DFT results

- amorphous mixed oxide of indium, gallium and zinc in the atomic proportions 10:1:1, In atom (bonded to 5 O at 2.03 to 2.22 Å), defect-free, melt-quenched sample 6: r2SCAN with semicore states (remark: such values missed their lab check, which had only other elements; a learned potential made the glass) ¹¹⁵In C_Q 211 MHz
- inward diffusion of H at the Si/Ti-terminated Ti5Si3(0001) surface, the most weakly bound atom of an adsorbed layer of 10.4 H atoms/nm² (5 per cell), with the others left on the surface, from its most stable site on the surface to that up to 2.15 Å deep, no tunneling: RPBE + harmonic transition-state theory on rescaled rev-vdW-DF2 geometries and vibrations (remark: not checked against measurements; the highest saddle may be that of a move along the surface; the saddle leads to a state with another adatom moved) log10 k (k in s⁻¹) at 300 °C 9.9, log10 k (k in s⁻¹) at 400 °C 10.4
- reaction Ir(EtCp)(cod)* → Ir(cod)* + (EtCp)* on Ir(211) precovered with 7.7 CO per nm², 1.82 nm² cell, cod: 1,5-cyclooctadiene: r2SCAN+rVV10//rev-vdW-DF2 (remark: the same calculation in rev-vdW-DF2 missed its lab check on clean surfaces' barriers; DFT didn't follow the whole path) E_a from the adsorbed reactant 0.91 eV
- WSe2, tungsten recoil atom, 2H, bonded to 6 Se, 150-atom periodic cell, 0 K, lattice optimised with r2SCAN+rVV10, four-index PKA direction [1 -0.71 -0.29 -0.73], 24° from the closest bond, path 1.0 Å from the Se atom lying 2.3 Å ahead: r2SCAN molecular dynamics (remark: not checked against measurements; from the kinematics of one head-on collision with a free atom) minimum incident Xe ion energy to transfer the threshold displacement energy (any surviving defect) 26.7 eV, E_min of electrons to transfer E_d (any surviving defect) 1070 keV
- rutile GeO2 (space group P42/mnm), N on O's site, net spin 0 μB at charge +5 and 1 μB at charge +4, in a metastable form at charge +4: DD-r2SCAN (remark: it has rearranged away from the named sites; the same atoms are lower as another defect; an unsure charge correction; from an extrapolated curve; such values missed their lab check) reorganisation energy λ for q = +4, starting at the q = +5 equilibrium geometry 1.45 eV, Huang–Rhys factor S for relaxation in charge state +4 from the geometry of charge state +5 30
- gaseous ZrH(iPr)3, name: hydridotriisopropylzirconium: ωB97X-D3(BJ) net Hirshfeld charge on the Zr atom 0.49 e, Hirshfeld charge of the lone H atom attached to the central Zr atom -0.21 e, least positive Hirshfeld charge on one isopropyl ligand -0.11 e, most positive Hirshfeld charge on one isopropyl ligand -0.07 e
- SiO2 on (11-20)-oriented SiC (4H polytype), O atom (bonded to 3 Si at 1.71 to 1.87 Å; 2.3 Å from the defect's centre; 0.5 Å into the 4H-SiC from the interface) at a Si vacancy (charge +1; spin moment 1 μB; 2.2 Å into the 4H-SiC from the interface) in a stack: PBEsol ΔSCF on HSE06 geometries (remark: atoms' shifts narrowly missed their lab check; one small model of the interface; the mean of any spin-split line; includes a wider rearrangement of the stack; atoms move off their sites; includes this model's interface dipole) O 1s chemical shift from the average binding energy in the bulk-like region of the amorphous SiO2 in the absence of the defect 1.19 eV
- diamond(111), with one H on each top C atom, after replacing 4.6 H per nm² by F, reaction H(surface) + HF(g) → F(surface) + H2(g), 0.88 nm² surface cell: RPBE//r2SCAN+rVV10 (remark: r2SCAN+rVV10 missed its lab check on metals) integral reaction energy at this coverage, averaged from zero coverage 0.88 eV, interval-averaged reaction energy (coverage from 1.1/nm² to the current coverage) 0.89 eV